We ran r2SCAN on r2SCAN+rVV10 geometries on a free-standing (111) film of 6 cation layers cut from monoclinic (P21/c) Hf0.5Zr0.5O2 (Hf and Zr in alternate planes, bare, doped with 1 Sr for Hf and 1 O vacancy per 49 Å² cell, dopants in the second cation layer) (remark: not checked against measurements) and found that its solution energy (taking up rock-salt SrO and giving off monoclinic HfO2) is 0.128 eV per Sr and its change on doping in the vacuum-level step (face near the dopants minus far face) is -0.33 eV.
When a free-standing (110)-cut membrane of rutile-structured TiO2 (P42/mnm) comprising 6 cationic layers (unpassivated slab, 2×1 in-plane supercell, 1 Sr in place of Ti and 1 missing O per 38 Å², dopants in the second cation plane) is calculated with r2SCAN+rVV10 (remark: not checked against measurements), the solution energy (taking up rock-salt SrO and giving off rutile TiO2) is 0.749 eV per Sr and the change on doping in the vacuum-level step (face near the dopants minus far face) is 0.34 eV.
When a free-standing (010) film of 6 cation layers cut from polar orthorhombic (Pca21) ZrO2 (polar axis c, 2×1 cell, bare, doped with 1 Sr for Zr and 1 O vacancy per 54 Å² cell, dopants in the outermost cation layer) is calculated with r2SCAN on r2SCAN+rVV10 geometries (remark: not checked against measurements), the solution energy (taking up rock-salt SrO and giving off monoclinic ZrO2) is -1.141 eV per Sr and the change on doping in the vacuum-level step (face near the dopants minus far face) is -1.40 eV.